DFT results

* Σ3 (112)[11̄0] symmetric tilt CSL boundary in CsCl-type RuAl with Al substituted by Si, one segregated atom for every 0.87 nm² of boundary: DFT-r2SCAN (remark: not checked against measurements; the host has moments that may be an artifact) ΔE_seg for the lowest-energy segregation site, bulk RuAl substitutional reference (negative = attractive) 0.09 eV